Computed values

PBEsol predicts that the (100) surface of FeCo2Ni3 (space group C2/m) (4.0 Å film) has an E_surf of 2.28 J/m².